Cu6NiPt12 (space group R-3) was studied in r²SCAN, where its magnetization M equals 0.07 Bohr magnetons per atom.